According to GGA-PBE, HfZr2TiO8 [C2/m] (remark: doubtful: it includes the strain energy of another functional's geometry) has a formation energy from the elements of -3.31 eV atom⁻¹.